rev-vdW-DF2 run on elementary step HCl* → Cl* + H* on the Ni-terminated (100) surface of δ-phase Ni2Si in the b < a < c axis setting (remark: the saddle is mainly another motion than the bond's breaking) finished: chlorine-hydrogen distance in the activated complex (bond being broken) = 1.34 Å, magnitude of the imaginary vibrational wavenumber at the saddle point, slab kept rigid = 273 cm-1, Bader charge on the adsorbate in the transition state (net) = -0.02 e, ZPVE correction to the forward barrier height = -0.05 eV